Calculated properties

In3GaAs3Sb (Pm), +1.5% uniaxial strain along [001], other dimensions held by r2SCAN -> strain energy Es 2.020 meV/atom, uniaxial stress (+ tensile, − compressive) 1.490 GPa
YLuPAsO8 (I-4m2) by PBEsol -> εs 10